Calculated properties

The (100) surface of CaPbTe2 [P4/mmm] was studied in r2SCAN+rVV10, where its surface energy equals 0.55 J/m².